Compound	Symmetry	System	Theory	Calculated band gap [eV]
VFe2Pt2	-	(001) film, about 8 Å thick ({110} on the underlying tetragonal axes), with Pd for the outermost Pt	PBEsol+DMFT	0.0
tetragonal Fe4Al3Si	P4/mmm	-	DFT (LDA)	0.0
MoSTe	Imm2	-	optB88-vdW	0.7
cubic CoPtZn2 (110) surface	Fm-3m	4.2 Å slab	DFT-r2SCAN	0.0